First-principles data

## CsRbLiI3 (Cmcm)
HSE results
theoretical least direct gap: 4.78 eV

## Cs2BaSrBi2 (P4/nmm)
HSE results
theoretical least direct gap: 1.14 eV

## BaPbMgF6 (I4mm)
HSE results
theoretical least direct gap: 6.53 eV

## KLi6TaO6 (R-3m)
r²SCAN results
theoretical least direct gap: 5.20 eV

## LuAlF6 (R-3)
r²SCAN0 results
theoretical least direct gap: 10.98 eV
density: 4.56 g/cm³
energy above competing phases: 28 meV/atom

## BiTh2ON (Cmme)
r²SCANh results
theoretical least direct gap: 1.10 eV
density: 10.76 g/cm³
energy above competing phases: -81 meV/atom

## Rb2CuAuBr6 (I4/mmm)
HSE results
theoretical least direct gap: 0.77 eV

## LiMnP (P4/nmm)
HSE results
theoretical least direct gap: 2.01 eV
density: 3.02 g/cm³
expt.: density 3.05 g/cm³ (LiMnP type, measured density)

## NiCo2SbO6 (R3)
r²SCAN results
theoretical least direct gap: 1.46 eV

## K2Ba4Si2O9 (I4/m)
r²SCAN results
theoretical least direct gap: 3.56 eV

## LuCuP2Se6 (P31c)
HSE results
theoretical least direct gap: 2.57 eV

## Mg2BN2H (Imm2)
HSE results
theoretical least direct gap: 5.35 eV